{"compound": "MoN2RuTi2", "space_group": "Imm2", "method": "r2SCAN+D3(BJ)+SOC", "electronic density of states near the Fermi level (within about 0.2 eV) [states/eV per atom]": 0.349}
{"compound": "Ca2N4SnZr", "space_group": "P2/m", "method": "vdW-DF-cx", "Θ_D (elastic) [K]": 629.1}
{"compound": "Al2N4SnZn", "space_group": "I-4", "method": "PBEsol", "hole conductivity effective mass (directional harmonic mean) [m0]": 0.515, "shear modulus (VRH average) [GPa]": 91.60, "VRH Young's modulus [GPa]": 234.1, "C11 [GPa]": 245.9, "C12 [GPa]": 143.8}
{"compound": "AsTeY2", "space_group": "R-3m", "method": "HSE06", "frequency of the lowest Γ-point optical mode (negative values denote imaginary frequencies) [cm⁻¹]": 120.7}
{"compound": "CuGaScTi", "space_group": "P4mm", "method": "MACE-MPA-0 (machine-learned potential)", "remark": "doubtful: it relaxed to a cell whose proportions differ from the given one's by over 8%", "C44 [GPa]": 63.68, "isotropic Poisson ratio (VRH)": 0.317, "aggregate compressional wave velocity V_P [km/s]": 4.950, "isotropic aggregate V_S [km/s]": 2.562, "Θ_D (elastic) [K]": 335.4}
{"compound": "NbO6Sr2Y", "space_group": "C2/m", "method": "PBEsol", "remark": "without LO-TO splitting", "highest-frequency Γ mode without LO–TO splitting [cm⁻¹]": 781}
{"compound": "Al2GaInP4", "space_group": "Cm", "system": "-4.5% biaxial strain in the (001) plane, other dimensions held", "method": "PBEsol", "remark": "without LO-TO splitting", "highest-frequency Γ mode without LO–TO splitting [cm⁻¹]": 498}
{"compound": "stannite Cu2HgSiTe4", "space_group": "I-42m", "system": "+3% biaxial strain in the (110) plane", "method": "PET-MAD-S 1.6+D3(BJ) (machine-learned potential)", "remark": "without LO-TO splitting", "highest-frequency Γ mode without LO–TO splitting [cm⁻¹]": 334}